Simulation summary

r²SCAN, against HSE06's band edges predicts that nitrogen replacing oxygen (N_O) in monoclinic Nb12WO33 has a classical carrier capture barrier ΔE_b of 0.08 eV and a photon energy at the acceptor emission maximum of 0.62 eV.

the study of a defect (r²SCAN+rVV10, against HSE06's band edges, with one trapped carrier's self-interaction removed) predicts that As on Se's site in RbScSe2 [R-3m] has a classical carrier capture barrier ΔE_b of 0.69 eV, a photon energy at the acceptor emission maximum of 1.11 eV and an E_form (mid-gap Fermi level, growth conditions favoring the defect) of 0.80 eV.

r²SCAN, against HSE06's band edges predicts that nitrogen replacing oxygen (N_O) in rhombohedral lithium tantalum niobium oxide (Li8TaNb7O24) [R3] has a classical carrier capture barrier ΔE_b of 0.94 eV and a photon energy at the acceptor emission maximum of 1.99 eV.

the study of a defect (r²SCAN+rVV10, against HSE06's band edges, with one trapped carrier's self-interaction removed) predicts that antimony replacing tellurium (Sb_Te) in rhombohedral rubidium yttrium telluride (RbYTe2) [R-3m] has a classical carrier capture barrier ΔE_b of 0.71 eV, a photon energy at the acceptor emission maximum of 0.96 eV and an E_form (mid-gap Fermi level, growth conditions favoring the defect) of 0.73 eV.

r²SCAN, against HSE06's band edges gives N on O's site in Li2TaNbO6 [R3] a classical carrier capture barrier ΔE_b of 0.70 eV and a photon energy at the acceptor emission maximum of 1.87 eV.